Calculated properties

crystal	symmetry	theory	mean atomic volume [Å^3/atom]
Ti3HfCN3	P4/mmm	DFT (PBEsol)	10.1